Computed values

- ordered Sn0.5Si0.5AsS (P1, #1): rev-vdW-DF2 (remark: doubtful: the cell and its end members may not have kept one structure) alloy formation enthalpy from the P-1 parent compounds SiAsS and SnAsS 3.552 meV per atom